| crystal | symmetry | system | theory | result |
|---|---|---|---|---|
| K2LiAg3V2O8 | P-4 | -2% biaxial strain in the (001) plane | r2SCAN meta-GGA | cell volume per atom 14.7 Å³ per atom |
| ScGaAl2O6 | P-3m1 | - | DFT (PBEsol) | Debye temperature from elastic constants 746.6 K |